Task: estimate the rev-vdW-DF2 result for an ordered monolayer of the thiol C10H5F17S (R-SH → RS* + ½ H2, R = 1H,1H,2H,2H-perfluorodecyl) on bare Ni(111) (2.75 molecules per nm², 1 per cell) (remark: not checked against measurements; uncertain by about 0.2 μB).
Answer: adsorption-induced change in the spin magnetic moment of the ferromagnetic slab -0.5 μB per molecule

Task: estimate the BEEF-vdW on rev-vdW-DF2 geometries result for an ordered monolayer of the thiol C6H5F9S (R-SH → RS* + ½ H2, R = 1H,1H,2H,2H-perfluorohexyl) on bare Co(0001) substrate (packing density 3.17 molecules/nm², 1 per supercell) (remark: not checked against measurements; uncertain by about 0.2 μB).
Answer: adsorption-induced change in the spin magnetic moment of the ferromagnetic slab -0.5 μB per molecule